Calculations on Ag2Ga2S3Te [C2] with r2SCAN meta-GGA yield a reciprocal of the direction-averaged inverse hole effective mass of 0.369 m₀ and a highest phonon frequency at q = 0 for the cell used in the calculation of 342.9 1/cm. Calculations on monoclinic BAl4Sb5 [Cm, monoclinic] with PET-OMat-S+D3(BJ) (machine-learned potential) yield a K0 of 60 GPa.